## ordered Sn₀.₂₅Si₀.₂₅Ge₀.₅ (space group P3m1, No. 156)
SCAN results
remark: doubtful: it includes the strain energy of another functional's geometry
E_f: 0.12 eV/atom

## Y4AlInN6 (space group Pmmn), 2 + 2 superlattice
DFT (PBE) results
mean interatomic distance between aluminum and its 6 nearest neighbouring atoms: 2.294 Å

## Pb₄C₂SiGe (space group Pm, No. 6), 2 + 2 superlattice
PET-MAD-S 1.6 (machine-learned potential) results
V/N: 24.9 Å3/atom

## NbTaCu₂O₆ (space group R-3, No. 148), 1 + 1 superlattice
MACE-MPA-0 (machine-learned potential) results
compression modulus: 199 GPa

## Sn₃HfSe₈ (space group R-3m, No. 166)
DFT (r2SCAN) results
D_calc: 5.969 g/cm^3
average distance from each atom to its closest neighbor: 2.702 Å
a-axis length: 7.740 Å
c-axis length: 18.76 Å
mean interatomic distance between selenium and its 3 nearest neighbouring atoms: 2.716 Å

## AgGaSTe (space group P3m1)
DFT (PBEsol) results
D_calc: 6.796 g/cm^3
average distance from each atom to its closest neighbor: 2.675 Å
a-axis length: 3.710 Å
c-axis length: 6.912 Å
mean interatomic distance between sulfur and its 6 nearest neighbouring atoms: 2.643 Å

## TiClF (space group P6₃/mmc, No. 194)
DFT (PBEsol) results
remark: doubtful
magnetic moment: 0.28 μB/atom

## ordered SiTe₀.₅S₁.₅ (space group C2, No. 5)
GLLB-SC results
CBM effective mass: 0.56 m0

## YLaGd₂O₆ (space group P3m1, No. 156), 2 + 2 superlattice
DFT (PBEsol) results
maximum spin magnetic moment on a single atom: 6.778 μ_B

## Al₂Ga₂SiCO₂ (space group P3m1, No. 156), 1 + 1 superlattice
MACE-MPA-0 (machine-learned potential) results
V/N: 14.5 Å3/atom

## Ge₄SSe₂Te (space group Pm, No. 6)
rev-vdW-DF2 results
E_f: -0.22 eV/atom

## ordered AlP₀.₅Sb₀.₅ (space group R3m, No. 160)
PW91 results
remark: doubtful: it includes the strain energy of another functional's geometry
E_f: -0.36 eV/atom

## MoSeTe, 2D sheet, two layers, parallel, Se over Te
DFT-LDA results
computed bandgap energy: 0.75 eV

## WS2, sheet
hybrid DFT (HSE06) results
computed bandgap energy: 2.39 eV

## InNiCuSb (space group P2₁, No. 4), 2 + 2 superlattice
SevenNet-0 (machine-learned potential) results
modulus of rigidity (Hill average): 15.28 GPa
aggregate Young's modulus Y (VRH): 43.34 GPa

## SnS₂, 2D sheet, two layers, parallel, S over S
DFT (r2SCAN) results
valence band maximum below the vacuum level: 7.05 eV

## ordered Ta₀.₅Nb₀.₅N (space group P321, No. 150)
DFT-LDA results
density of states N(E) averaged over approximately E_F ± 0.4 eV: 0.123 states/eV per atom

## Ga₂In₂P₂SbAs (space group Pmm2, No. 25), 3 + 3 superlattice
MACE-MPA-0 (machine-learned potential) results
E_f: -0.23 eV/atom

## VMgAs₂ (space group P6₃/mmc, No. 194)
PET-OMat-S (machine-learned potential) results
compression modulus: 75 GPa

## SiGeN₂O (space group Cm, No. 8), 2 + 2 superlattice
DFT (r2SCAN) results
direction-averaged hole mass m_h (harmonic mean): 2.646 m0

## PdTi₂ZrSi₄ (space group Pm, No. 6)
DFT (PBEsol) results
V/N: 15.2 Å3/atom

## SnHfPbBaO₆ (space group P4/mmm, No. 123), 2 + 2 superlattice
SCAN results
remark: doubtful
direction-averaged hole mass m_h (harmonic mean): 1.654 m0

## TiWAl4 (space group F-43m)
DFT (r2SCAN) results
density of states N(E) averaged over approximately E_F ± 0.4 eV: 0.684 states/eV per atom

## MoS₂, 2D sheet, two layers, parallel, S over a hollow
DFT-LDA results
computed bandgap energy: 1.20 eV